{"formula": "Si5C2Sn3", "sg": "Cm", "case": "+1% uniaxial strain along [010]", "xc": "PBEsol", "density of states N(E) averaged over approximately E_F ± 0.2 eV [states/eV per atom]": 0.189}
{"formula": "CN2OSe2", "sg": "P212121", "xc": "r2SCAN+D3(BJ)", "average electron effective mass [m0]": 1.25}
{"formula": "C8H6N2S6", "sg": "P21/c", "case": "at 1 GPa", "xc": "r2SCAN+D3(BJ)-ATM", "average electron effective mass [m0]": 0.60}
{"formula": "Na2BeGeP2", "sg": "P3m1", "xc": "N12", "volume [Å³/atom]": 19.0}
{"formula": "Mg2InVO6", "sg": "R3", "xc": "HSE06", "remark": "doubtful: it includes the strain energy of another functional's geometry", "formation energy [eV/atom]": -2.36}
{"formula": "SrCu2GeO4", "sg": "I-42m", "xc": "SevenNet-l3i5 (machine-learned potential)", "remark": "without LO-TO splitting", "maximum zone-center phonon frequency (no LO-TO splitting) [1/cm]": 615}
{"formula": "La3Pt2Ge2", "sg": "Immm", "xc": "r2SCAN+rVV10", "volume [Å³/atom]": 25.1}
{"formula": "MoS3", "sg": "Pnma", "case": "-1.2% biaxial strain in the (001) plane", "xc": "r2SCAN+rVV10", "direction-averaged hole mass m_h (harmonic mean) [m0]": 1.072, "strain energy per atom [meV/atom]": 1.551, "average in-plane normal stress (+ tensile, − compressive) [GPa]": -0.745}
{"formula": "Nb2WMoCo8", "sg": "P3m1", "xc": "PBEsol", "volume [Å³/atom]": 11.9}
{"formula": "Cs2NiH5", "sg": "P4/mmm", "xc": "HISS", "volume [Å³/atom]": 18.9}
{"formula": "Hf3TiFe4", "sg": "P4/mmm", "xc": "PBEsol+DMFT", "maximum long-time d-shell magnetic moment in the paramagnetic phase [μB]": 0.161, "largest instantaneous d-shell magnetic moment [μB]": 1.657, "effective mass enhancement": 1.346}
{"formula": "NiWS4", "sg": "P2/c", "xc": "r2SCAN", "formation energy [eV/atom]": -0.42}
{"formula": "DyCuNiGe2", "sg": "I-4m2", "case": "-3% uniaxial strain along [100]", "xc": "MACE-MPA-0 (machine-learned potential)", "volume [Å³/atom]": 16.3}
{"formula": "Zr2Pt3", "sg": "Cmcm", "xc": "r2SCAN", "volume [Å³/atom]": 18.0}
{"formula": "Sr2Pt3LiAs4", "sg": "P-4m2", "xc": "PET-OMAD-S (machine-learned potential)", "incompressibility [GPa]": 95}
{"formula": "SrMgO4", "sg": "C2", "case": "+1% biaxial strain in the (100) plane", "xc": "AM05", "average electron effective mass [m0]": 1.43}
{"formula": "CrIr5", "sg": "Cmmm", "case": "spins 120° spiral", "xc": "PBEsol", "net magnetization [μ_B/atom]": 0.00}
{"formula": "YCuO3", "sg": "R-3c", "case": "-0.8% biaxial strain in the (0001) plane", "xc": "PBEsol+DMFT", "calculated electronic band gap [eV]": 0.00}
{"formula": "CoNiSn6", "sg": "R-3", "xc": "r2SCAN", "density of states N(E) averaged over approximately E_F ± 0.2 eV [states/eV per atom]": 0.565}
{"formula": "C10H4P2S2", "sg": "P21/c", "xc": "HSE06+D3(BJ)", "calculated smallest valence-to-conduction band gap at the same k-point [eV]": 2.045, "direction-averaged hole mass m_h (harmonic mean) [m0]": 1.329}
{"formula": "HgMg4S5", "sg": "I-4", "xc": "HSE12", "calculated smallest valence-to-conduction band gap at the same k-point [eV]": 3.775}
{"formula": "PS", "sg": "P-3m1", "xc": "r2SCAN0", "calculated electronic band gap [eV]": 1.15}
{"formula": "NbCo2Al3", "sg": "P4/mmm", "xc": "SevenNet-0 (machine-learned potential)", "incompressibility [GPa]": 197}
{"formula": "LaYAl2", "sg": "Fm-3m", "xc": "LDA", "calculated electronic band gap [eV]": 0.00}